DFT results

With r2SCAN meta-GGA, we obtain for LiScCo<sub>4</sub>Se<sub>8</sub> (F-43m) an elastic constant C<sub>44</sub> of 37.35 GPa, a Poisson's ratio (Hill) of 0.332, a polycrystalline longitudinal elastic wave velocity v<sub>l</sub> of 4.584 km/s, an isotropic aggregate V<sub>S</sub> of 2.297 km/s and an elastic Debye temperature θ<sub>D</sub> of 285.0 K.
With SevenNet-0 (machine-learned potential), we obtain for rutile NbO<sub>2</sub> (P4<sub>2</sub>/mnm) an elastic constant C<sub>44</sub> of 59.55 GPa.
With PET-OMat-S (machine-learned potential), we obtain for GdYN2 (P-6m2) an elastic constant C<sub>44</sub> of 82.28 GPa.
Calculations on YScGaN<sub>3</sub> (P3m1) with SevenNet-0+D3(BJ) (machine-learned potential) yield an elastic constant C<sub>44</sub> of 91.62 GPa, a Poisson's ratio (Hill) of 0.341, a polycrystalline longitudinal elastic wave velocity v<sub>l</sub> of 7.271 km/s, an isotropic aggregate V<sub>S</sub> of 3.574 km/s and an elastic Debye temperature θ<sub>D</sub> of 525.7 K.
Calculations on Au3Ga (Pm-3m) with DFT-LDA yield an elastic constant C<sub>44</sub> of 26.48 GPa, a Poisson's ratio (Hill) of 0.450, a polycrystalline longitudinal elastic wave velocity v<sub>l</sub> of 3.345 km/s, an isotropic aggregate V<sub>S</sub> of 1.008 km/s and an elastic Debye temperature θ<sub>D</sub> of 134.2 K.
Calculations on BaHfS<sub>2</sub> (R3m) with MACE-MPA-0 (machine-learned potential) yield an elastic constant C<sub>44</sub> of 9.45 GPa and a Poisson's ratio (Hill) of 0.433.
With MACE-MPA-0 (machine-learned potential), we obtain for Sc<sub>6</sub>GaAlN<sub>8</sub> (P3m1) (remark: doubtful) an elastic constant C<sub>44</sub> of 118.0 GPa, a Poisson's ratio (Hill) of 0.301, a polycrystalline longitudinal elastic wave velocity v<sub>l</sub> of 8.067 km/s, an isotropic aggregate V<sub>S</sub> of 4.304 km/s and an elastic Debye temperature θ<sub>D</sub> of 612.0 K.
Calculations on Ba2TiO4 (I4/mmm) with CHGNet 0.3.0 (machine-learned potential) yield an elastic constant C<sub>44</sub> of 33.79 GPa, a Poisson's ratio (Hill) of 0.288, a polycrystalline longitudinal elastic wave velocity v<sub>l</sub> of 5.023 km/s, an isotropic aggregate V<sub>S</sub> of 2.739 km/s and an elastic Debye temperature θ<sub>D</sub> of 362.0 K.
With DFT-LDA, we obtain for InBPAs (R3m) an elastic constant C<sub>44</sub> of 45.74 GPa.
Calculations on bcc W with revPBE yield an elastic constant C<sub>44</sub> of 141.4 GPa, a Poisson's ratio (Hill) of 0.289, a polycrystalline longitudinal elastic wave velocity v<sub>l</sub> of 5.130 km/s, an isotropic aggregate V<sub>S</sub> of 2.796 km/s and an elastic Debye temperature θ<sub>D</sub> of 366.1 K. Measurements on it find a C44 of 161 GPa (single crystal, 293 K), a Poisson's ratio of 0.28 (bulk), a longitudinal speed of sound of 5.22 km/s (ultrasonic), a transverse speed of sound of 2887 m/s (293 K, annealed) and a Debye temperature of 400 K (low-temperature value).
Calculations on Mn<sub>2</sub>Pt<sub>3</sub>Ni<sub>3</sub> (P4mm) with MACE-MPA-0 (machine-learned potential) yield an elastic constant C<sub>44</sub> of 121.1 GPa.
Calculations on HfGe4SiN8 (R3m) with PET-OMAD-S (machine-learned potential) yield an elastic constant C<sub>44</sub> of 103.8 GPa, a Poisson's ratio (Hill) of 0.277, a polycrystalline longitudinal elastic wave velocity v<sub>l</sub> of 7.624 km/s, an isotropic aggregate V<sub>S</sub> of 4.234 km/s and an elastic Debye temperature θ<sub>D</sub> of 645.5 K.